{"formula": "SnGe2STe2", "sg": "P3m1", "case": "Pb substituting for Ge (next to 3 S and 3 Te), 1 in 8", "xc": "HSE06 hybrid DFT", "remark": "doubtful: it includes the strain energy of another functional's geometry", "substitution energy E_sub [eV]": -0.7}
{"formula": "Ta3CrSe8", "sg": "P-6m2", "xc": "rVV10", "remark": "not the ground state", "DOS near E_F (about ±0.4 eV) [states/eV per atom]": 0.665, "spin polarisation in the vicinity of the Fermi level [%]": 12.76, "highest spin moment of any atom [Bohr magnetons]": 2.289}
{"formula": "ordered Sn0.25Ge0.3125Si0.4375", "sg": "Cm", "xc": "r2SCAN meta-GGA", "unit cell dimension a [Å]": 27.82, "unit-cell parameter b [Å]": 4.080, "c [Å]": 7.091}
{"formula": "Al3ZnSc3Si2 (10-10) surface", "sg": "P-62m", "case": "17.4 Å thick film", "xc": "r2SCAN meta-GGA", "DOS near E_F (about ±0.2 eV) [states/eV per atom]": 0.427}
{"formula": "LaPtAl", "sg": "Pnma", "case": "(001) surface, 15.6 Å film", "xc": "r2SCAN meta-GGA", "DOS near E_F (about ±0.2 eV) [states/eV per atom]": 0.681}
{"formula": "β-WP2", "case": "Sc dopant on a W site (Sc_W), 1/12 substitution", "xc": "DFT (PBEsol)", "substitution energy E_sub [eV]": -0.7}
{"formula": "Pd7Pt3", "sg": "P-1", "case": "Ag dopant on a Pd site (Ag_Pd) (site 1 of 4), 1/21 substitution", "xc": "DFT (PBEsol)", "substitution energy E_sub [eV]": 0.1}
{"formula": "Ni9Fe2Ta", "sg": "P4/mmm", "case": "neutral vacant Ni site (Va_Ni) (site 3 of 4), supercell of 48 atoms", "xc": "DFT (PBEsol)", "DOS near E_F (about ±0.4 eV) [states/eV per atom]": 0.753, "spin polarisation in the vicinity of the Fermi level [%]": -41.81, "total magnetic moment per cell [Bohr magnetons]": 37.68, "highest spin moment of any atom [Bohr magnetons]": 3.046}
{"formula": "Cu3Au-type SnPd3", "case": "Ni dopant on a Pd site (Ni_Pd), dopant: Ni, 4.17%", "xc": "r2SCANh", "theoretical energy separation between the highest filled and lowest empty states [eV]": 0.000}
{"formula": "YSr2S3", "sg": "P-3m1", "xc": "DFT (PBEsol)", "ΔH_f [eV per atom]": -2.2}
{"formula": "HfIr2Zn", "sg": "Fm-3m", "case": "(110) surface, 6.6 Å film", "xc": "PET-OMat-S (machine-learned potential)", "surface energy per unit area [J/m2]": 1.9}
{"formula": "Rh4NiFeS8", "sg": "F-43m", "xc": "HSE03", "remark": "doubtful", "theoretical band gap [eV]": 0.4}
{"formula": "Zr6NO2", "sg": "Pnnm", "xc": "SOGGA", "DOS near E_F (about ±0.4 eV) [states/eV per atom]": 0.603}
{"formula": "Ta3Ru", "sg": "Pm-3n", "case": "neutral Ta vacancy, 32-atom cell, Ta-rich", "xc": "DFT (PBEsol)", "ΔE_f [eV]": 3.7}
{"formula": "Cu2RuY8", "case": "slab cut parallel to the (110) plane, ≈10-Å-thick layer with the outermost Y substituted by Gd, indices in the ordered crystal's lattice basis", "xc": "HSE06 hybrid DFT", "WF [eV]": 2.8}
{"formula": "ZrNiSi", "sg": "P63mc", "case": "(11-20) surface, 8.0 Å film", "xc": "HSE12s", "WF [eV]": 4.0}
{"formula": "ordered Ta0.375Nb0.625N", "sg": "P3m1", "xc": "DFT (PBEsol)", "ΔH_f [eV per atom]": -1.4}
{"formula": "AlPtLaSi2 (1 0 0) surface", "sg": "I4mm", "case": "8.7 Å thick film", "xc": "BEEF-vdW", "WF [eV]": 4.2}
{"formula": "BaO3 (0 1 0) surface", "sg": "Aea2", "case": "14.3 Å thick film", "xc": "DFT (PBEsol)", "ionization potential (IP) [eV]": 4.5}
{"formula": "BaMgAsH", "sg": "P3m1", "xc": "DSH", "theoretical widest DOS gap near the Fermi level E_F [eV]": 2.836, "theoretical energy separation between the highest filled and lowest empty states [eV]": 2.836}
{"formula": "AlN", "sg": "Fm-3m", "case": "Cl substituting for N, 3.7% Cl", "measured": "undoped AlN (2H, P63mc): band gap = 6.2 eV (direct)", "xc": "DD-r2SCANH", "theoretical widest DOS gap near the Fermi level E_F [eV]": 4.723, "theoretical energy separation between the highest filled and lowest empty states [eV]": 0.945, "total magnetic moment per cell [Bohr magnetons]": 2, "highest spin moment of any atom [Bohr magnetons]": 0.270}
{"formula": "CuPt5", "sg": "C2/m", "xc": "vdW-DF3-opt1", "remark": "doubtful: it includes the strain energy of another functional's geometry", "ΔH_f [eV per atom]": -0.1}
{"formula": "Mg3Zn4O7", "sg": "Imm2", "case": "neutral Zn vacancy (site 2 of 2), 28-atom cell", "xc": "HSE06 hybrid DFT", "theoretical widest DOS gap near the Fermi level E_F [eV]": 1.879, "theoretical energy separation between the highest filled and lowest empty states [eV]": 0.273, "total magnetic moment per cell [Bohr magnetons]": 2, "highest spin moment of any atom [Bohr magnetons]": 0.446}
{"formula": "RhMnSrGe2", "case": "slab cut parallel to the (100) plane, thickness ≈ 8 Å, Fe substituted for the outermost Mn", "xc": "r2SCAN meta-GGA", "DOS near E_F (about ±0.2 eV) [states/eV per atom]": 0.390, "spin polarisation in the vicinity of the Fermi level [%]": 7.28, "highest spin moment of any atom [Bohr magnetons]": 3.638}